Computed values

ordered In$_{0.25}$Ga$_{0.5}$Al$_{0.25}$P [I-4] / r²SCAN / unit-cell edge length a 5.574 angstrom / length of lattice vector c 11.11 angstrom
RbHgF$_2$Br(110) [P2$_1$/m], 7.8 Å film / HSE06 / conduction band minimum below the vacuum level 3.63 eV
Ti$_5$In(010) [Amm2], 8.8 Å film / HSE06 / E$_{vac}$ − E$_F$ 3.32 eV
Fr$_2$KNiF$_6$ [I4/mmm], point defect Ni$_\text{i}$[0], 30-atom cell / EV93 (remark: doubtful: the moment doesn't fit the electron count, so bands are partly filled on this k-mesh) / total spin moment per cell 6.427 μ_B / highest spin moment of any atom 1.722 μ_B